Calculated properties

Co/Si-terminated CoSi2(110) with adsorbed CH3CHCH2 / detailed balance with unit sticking on r²SCAN+rVV10//rev-vdW-DF2 (remark: the same calculation in rev-vdW-DF2 missed its lab check on binding energies) / log₁₀ of the desorption rate coefficient in s⁻¹ at 200 °C: 2.3 / log₁₀ of the desorption rate coefficient in s⁻¹ at 300 °C: 5.0 / log₁₀ of the desorption rate coefficient in s⁻¹ at 400 °C: 6.8
WOCl4(ads) on W(110) / detailed balance with unit sticking on r²SCAN+rVV10//rev-vdW-DF2 (remark: the same calculation in rev-vdW-DF2 missed its lab check on binding energies; some starts fell apart, so it may be short-lived) / log₁₀ of the desorption rate coefficient in s⁻¹ at 200 °C: -38.1 / log₁₀ of the desorption rate coefficient in s⁻¹ at 300 °C: -28.4 / log₁₀ of the desorption rate coefficient in s⁻¹ at 400 °C: -21.6
Al(CH3)2I(ads) on Mo(111) / detailed balance with unit sticking on RPBE//rev-vdW-DF2 (remark: the same calculation in rev-vdW-DF2 missed its lab check on binding energies; some starts fell apart, so it may be short-lived) / log₁₀ of the desorption rate coefficient in s⁻¹ at 200 °C: -5.3 / log₁₀ of the desorption rate coefficient in s⁻¹ at 300 °C: -1.1 / log₁₀ of the desorption rate coefficient in s⁻¹ at 400 °C: 1.8
SiBr3N(CH3)2 adsorbed on Si-terminated C49-TiSi2(021) (axes a < c < b) / detailed balance with unit sticking on optB88-vdW//rev-vdW-DF2 (remark: the same calculation in rev-vdW-DF2 missed its lab check on binding energies) / log₁₀ of the desorption rate coefficient in s⁻¹ at 200 °C: 9.7 / log₁₀ of the desorption rate coefficient in s⁻¹ at 300 °C: 11.2 / log₁₀ of the desorption rate coefficient in s⁻¹ at 400 °C: 12.1
SiH3N(C(CH3)(NCH3))(CH3) on the NiSi(111) surface terminated by both Ni and Si / detailed balance with unit sticking on rev-vdW-DF2 (remark: this method missed its lab check on binding energies; some starts fell apart, so it may be short-lived) / log₁₀ of the desorption rate coefficient in s⁻¹ at 200 °C: -3.3 / log₁₀ of the desorption rate coefficient in s⁻¹ at 300 °C: 1.0 / log₁₀ of the desorption rate coefficient in s⁻¹ at 400 °C: 4.0
Rh(MeCp)(chd) adsorbed on Rh(211), chd: 1,3-cyclohexadiene / detailed balance with unit sticking on optB88-vdW//rev-vdW-DF2 (remark: the same calculation in rev-vdW-DF2 missed its lab check on binding energies) / log₁₀ of the desorption rate coefficient in s⁻¹ at 200 °C: -14.2 / log₁₀ of the desorption rate coefficient in s⁻¹ at 300 °C: -8.5 / log₁₀ of the desorption rate coefficient in s⁻¹ at 400 °C: -4.4
Hdmpd adsorbed on Ru(10-15), Hdmpd: 2,4-dimethyl-1,3-pentadiene / detailed balance with unit sticking on optB88-vdW//rev-vdW-DF2 (remark: the same calculation in rev-vdW-DF2 missed its lab check on binding energies) / log₁₀ of the desorption rate coefficient in s⁻¹ at 200 °C: -14.7 / log₁₀ of the desorption rate coefficient in s⁻¹ at 300 °C: -8.9 / log₁₀ of the desorption rate coefficient in s⁻¹ at 400 °C: -4.8
HI adsorbed on Si-terminated tetragonal MoSi2(112) / detailed balance with unit sticking on rev-vdW-DF2 (remark: this method missed its lab check on binding energies; some starts fell apart, so it may be short-lived) / log₁₀ of the desorption rate coefficient in s⁻¹ at 200 °C: 11.5 / log₁₀ of the desorption rate coefficient in s⁻¹ at 300 °C: 11.9 / log₁₀ of the desorption rate coefficient in s⁻¹ at 400 °C: 12.2
CO(ads) on TaSi2(10-12) with Si termination / detailed balance with unit sticking on RPBE//rev-vdW-DF2 (remark: the same calculation in rev-vdW-DF2 missed its lab check on binding energies) / log₁₀ of the desorption rate coefficient in s⁻¹ at 200 °C: 5.4 / log₁₀ of the desorption rate coefficient in s⁻¹ at 300 °C: 7.1 / log₁₀ of the desorption rate coefficient in s⁻¹ at 400 °C: 8.4
cyclo-CH2CH2CH2CH2CH2CH2CHCH_ads at the Al/Ir-terminated IrAl(110) surface / detailed balance with unit sticking on optB88-vdW//rev-vdW-DF2 (remark: the same calculation in rev-vdW-DF2 missed its lab check on binding energies) / log₁₀ of the desorption rate coefficient in s⁻¹ at 200 °C: 2.3 / log₁₀ of the desorption rate coefficient in s⁻¹ at 300 °C: 5.0 / log₁₀ of the desorption rate coefficient in s⁻¹ at 400 °C: 6.9
Al(CH3)2Cl(ads) on Cu(111) / detailed balance with unit sticking on r²SCAN+rVV10//rev-vdW-DF2 (remark: the same calculation in rev-vdW-DF2 missed its lab check on binding energies) / log₁₀ of the desorption rate coefficient in s⁻¹ at 200 °C: 3.1 / log₁₀ of the desorption rate coefficient in s⁻¹ at 300 °C: 5.5 / log₁₀ of the desorption rate coefficient in s⁻¹ at 400 °C: 7.1
CH3CH(OH)CH2NCH2 adsorbed on δ-Ni2Si(100) (b < a < c setting) with Ni termination / detailed balance with unit sticking on rev-vdW-DF2 (remark: this method missed its lab check on binding energies) / log₁₀ of the desorption rate coefficient in s⁻¹ at 200 °C: -1.1 / log₁₀ of the desorption rate coefficient in s⁻¹ at 300 °C: 2.2 / log₁₀ of the desorption rate coefficient in s⁻¹ at 400 °C: 4.5
Al(Me-amd)I2 adsorbed on Al/Sc-terminated Al3Sc(111), Me-amd: N,N'-dimethylacetamidinate / detailed balance with unit sticking on optB88-vdW//rev-vdW-DF2 (remark: the same calculation in rev-vdW-DF2 missed its lab check on binding energies; an adsorbate has partly split; some starts fell apart, so it may be short-lived) / log₁₀ of the desorption rate coefficient in s⁻¹ at 200 °C: -2.5 / log₁₀ of the desorption rate coefficient in s⁻¹ at 300 °C: 1.2 / log₁₀ of the desorption rate coefficient in s⁻¹ at 400 °C: 3.9
Al/Co-terminated CoAl(110) with adsorbed AlF2I / detailed balance with unit sticking on rev-vdW-DF2 (remark: this method missed its lab check on binding energies; a pose with a barely broken bond is lower; some starts fell apart, so it may be short-lived) / log₁₀ of the desorption rate coefficient in s⁻¹ at 200 °C: -1.9 / log₁₀ of the desorption rate coefficient in s⁻¹ at 300 °C: 1.5 / log₁₀ of the desorption rate coefficient in s⁻¹ at 400 °C: 3.8
dmbd adsorbed on Al-terminated RuAl(100), dmbd: 2,3-dimethylbutadiene / detailed balance with unit sticking on optB88-vdW//rev-vdW-DF2 (remark: the same calculation in rev-vdW-DF2 missed its lab check on binding energies) / log₁₀ of the desorption rate coefficient in s⁻¹ at 200 °C: -3.9 / log₁₀ of the desorption rate coefficient in s⁻¹ at 300 °C: -0.1 / log₁₀ of the desorption rate coefficient in s⁻¹ at 400 °C: 2.6
C2H6 adsorbed on Al-terminated γ-TiAl(110) / detailed balance with unit sticking on rev-vdW-DF2 (remark: this method missed its lab check on binding energies) / log₁₀ of the desorption rate coefficient in s⁻¹ at 200 °C: 12.2 / log₁₀ of the desorption rate coefficient in s⁻¹ at 300 °C: 12.3 / log₁₀ of the desorption rate coefficient in s⁻¹ at 400 °C: 12.4